DFT results

Ra3SrSe4 (Cmmm) / r2SCAN meta-GGA / formation energy per atom: -2.25 eV/atom
Zr2NbIr2 (Immm) / optPBE-vdW / formation energy per atom: -0.64 eV/atom
Ti2V (P-3m1) / r2SCAN meta-GGA / formation energy per atom: 0.13 eV/atom
V2O3 (Immm) / HSE06 hybrid DFT / formation energy per atom: -2.36 eV/atom; vs experimental value: V2O3 (R-3c): formation enthalpy = -296 kcal/mol (298 K)
ZrTi2CuN (P4/mmm) / RPA@r2SCAN / formation energy per atom: -0.77 eV/atom
TiMnSb (P4/nmm) / SevenNet-l3i5 (machine-learned potential) / formation energy per atom: -0.36 eV/atom
YZr3N4 (Cmmm) / r2SCAN meta-GGA / formation energy per atom: -1.95 eV/atom
K2NaZnF6 (Fm-3m) / DFT (PBEsol) / formation energy per atom: -2.40 eV/atom
Ag2ZnSiS2Te2 (Fmm2) / rVV10 (remark: doubtful: it includes the strain energy of another functional's geometry) / formation energy per atom: -0.27 eV/atom
W2V3C5 (P-6m2) / OFR2 (remark: doubtful: it includes the strain energy of another functional's geometry) / formation energy per atom: -0.24 eV/atom
TiPdGe (P-62m) / LAK (remark: doubtful: it includes the strain energy of another functional's geometry) / formation energy per atom: -0.57 eV/atom
Fe3GeAl2 (P4/mmm) / r2SCAN meta-GGA (remark: doubtful: it relaxed to a cell whose proportions differ from the given one's by over 8%) / formation energy per atom: 0.00 eV/atom
Sr2AuGe (Amm2) / OFR2 (remark: doubtful: it includes the strain energy of another functional's geometry) / formation energy per atom: -0.64 eV/atom
Li2Be2PBi (P4mm) / WC / formation energy per atom: -0.27 eV/atom
BaCuAs (P63/mmc) / HSE06 hybrid DFT (remark: doubtful: it includes the strain energy of another functional's geometry) / formation energy per atom: -0.92 eV/atom
LuGaO3 (R-3c) / HSE06 hybrid DFT / formation energy per atom: -2.72 eV/atom
TiCuZn (P63/mmc) / r2SCAN meta-GGA / formation energy per atom: -0.17 eV/atom
Ba2SrCu3O6 (C2/m) / r2SCAN meta-GGA / formation energy per atom: -1.83 eV/atom
I3F (Cmc21) / r2SCAN+D3(BJ) / formation energy per atom: -0.69 eV/atom
NaPtPS4 (I4/mcm) / DFT (PBEsol) / formation energy per atom: -0.58 eV/atom
ZrNi6P4 (P-6m2) / SevenNet-l3i5 (machine-learned potential) / formation energy per atom: -0.72 eV/atom
KHfO3 (C2/m) / vdW-DF-cx / formation energy per atom: -2.80 eV/atom
TaV3Rh4 (I4/mmm) / DFT-LDA (remark: doubtful: it includes the strain energy of another functional's geometry) / formation energy per atom: -0.37 eV/atom
In3Zn (Pm-3m) / HSE06 hybrid DFT (remark: doubtful: it includes the strain energy of another functional's geometry) / formation energy per atom: 0.07 eV/atom
Ba2Ni3 (P-3m1) / rMS-RPBEl / formation energy per atom: -0.01 eV/atom
Ti2Al (P63/mmc) / DFT-LDA / formation energy per atom: -0.32 eV/atom
ScAgAl (Amm2) / HSE06 hybrid DFT (remark: doubtful: the cell's symmetry or starting geometry may have kept it from a lower structure) / formation energy per atom: -0.41 eV/atom
CdIn4Sb4Se (R3m) / SevenNet-l3i5 (machine-learned potential) / formation energy per atom: -0.22 eV/atom
Sc2HfTe4 (Cmmm) / r2SCAN meta-GGA / formation energy per atom: -1.22 eV/atom
TiNbVW (F-43m) / MACE-MPA-0 (machine-learned potential) / formation energy per atom: 0.02 eV/atom
Al3PAsSb (Cm) / PET-OMat-S (machine-learned potential) / formation energy per atom: -0.39 eV/atom
BaLaSn2Ge2 (P-3m1) / AM05 (remark: doubtful: it includes the strain energy of another functional's geometry) / formation energy per atom: -0.57 eV/atom